DFT results

| compound | space group | case | functional | remark | σ$_n$ (direct multiphonon, 300 K, q = +2) [cm²] |
|---|---|---|---|---|---|
| monoclinic hafnium oxide | P2$_1$/c, no. 14 | Se$_\text{O}$ defect, 3-coordinate O site, mean O–Hf bond length 2.08 Å, spin-only moments 0 μB (charge +2) and 1 μB (charge +1) | DD-r2SCAN + one-dimensional multiphonon theory with HSE06 coupling | it has rearranged away from the named sites; a lower electronic state was found; one charge is never the lowest (negative U); from an extrapolated curve; other routes probably dominate; depends on where the coupling is taken; such values missed their lab check badly, and real capture can be far faster | 1.7e-18 |